Calculated properties

Q: What does RPBE//r2SCAN+rVV10 give for H-terminated Ge(111) (one H per top Ge atom) with 7.2 H per nm² replaced by Br (surface unit cell of 1.25 nm²) (remark: r2SCAN+rVV10 missed its lab check on level shifts)?
A: The shift of the vacuum level from the unmodified surface, relative to the potential deep in the slab is 1.15 eV.

Q: What does rev-vdW-DF2 give for the band of the antisymmetric Si-O stretch of OH bonded to Si (mixed with the Si-O stretch of O bonded to Hf and Si; 2 modes per cell) at the reacting site before the step O-H* + (O)2Hf(NEtMe)2* → (O)3Hf(NEtMe)* + HNEtMe (earlier: Hf(NEtMe)4 binds at O-H and loses NEtMe as HNEtMe, then the grafted group loses NEtMe as HNEtMe to another O-H) on OH-terminated amorphous SiO2 (4.1 OH nm⁻²) (1.5 nm² supercell) (remark: one small patch, and a learned potential made the glass)?
A: The ⟨d⟩ of the stretching bonds is 1.620 Å.

Q: What does optB88-vdW on rev-vdW-DF2 geometries give for an ordered monolayer of the silanetriol C11H27NO3Si (O-H* + R-Si(OH)3 → O-Si(OH)2R* + H2O, R = 11-aminoundecyl) on 4H-SiC(0001) surface with 1 ML OH (one per outermost Si atom) (coverage 4.07 molecules nm⁻², 1 per surface cell) (remark: not checked against measurements; on the hexagonally stacked one of this polytype's two terraces; the silanes aren't cross-linked)?
A: The reaction energy per molecule relative to the uncoated surface and gas-phase molecules (negative = favorable) is -1.85 eV.

Q: What does PBEsol at r2SCAN's lattice give for H in an interstitial position next to La substituting for Zr in hafnium zirconium oxide (HfZrO4) in Pc, No. 7 (polar orthorhombic phase, Hf and Zr in alternate (001) planes, charge -2, C1 symmetry, local vibrational mode: the 3rd highest of 3)?
A: The harmonic mode frequency ω (96-site supercell, Brillouin zone sampled at one point) is 1082 cm^-1.

Q: What does ωB97M-V//r2SCAN+rVV10 give for the ligand transfer F* + BCl3 → Cl* + BFCl2, which hands Cl to a top Sn atom (originally bonded to 6 F; already with 2 Cl in place of as many F) on SnF4(001) slab (surface unit cell of 1.65 nm²) (remark: not checked against measurements)?
A: The adsorption energy E_ads prior to reaction, with negative values for exothermic adsorption is -0.32 eV and the reaction energy before product desorption, relative to the separated reactants is 0.19 eV.

Q: What does BEEF-vdW on rescaled rev-vdW-DF2 geometries give for a subsurface N interstitial in CoSi(100) (Co/Si termination) (1.3 N nm⁻², minimum-energy subsurface site no deeper than 2.15 Å) (remark: the same calculation in rev-vdW-DF2 missed its lab check on pure metals; the clean slab may be magnetic)?
A: The absorption energy of N relative to NH3(g) − 3/2 H2(g) (negative = exothermic) is 2.65 eV.

Task: estimate the HISS result for Co substituting for La in A-type La2O3 (N↑ − N↓ equivalent to 2 μB at q = -2 and 1 μB at q = -3) (remark: it has rearranged away from the named sites; a lower electronic state was found; a real capture probably passes through an excited state; such barriers missed their lab check, and real ones can be far lower).
Answer: electron capture barrier Eb (classical, CCD, initial charge state q = -2) 0.17 eV and Marcus-theory energy barrier to electron capture, initial charge -2 0.17 eV

Task: estimate the rev-vdW-DF2 result for Al(iPr-amd)I adsorbed on Al-terminated NiAl(100) (iPr-amd: N,N'-diisopropylacetamidinate) (remark: some starts fell apart, so it may be short-lived).
Answer: shortest bond from adsorbate Al to surface Al 2.49 Å, nearest surface Al distance from adsorbate C 2.07 Å, nearest surface Al distance from adsorbate N 2.02 Å, d_Al–C of the adsorbed species 2.50 Å, length of the longest C-C bond within the adsorbed species 1.53 Å and maximum Al-N bond length within the adsorbate 1.98 Å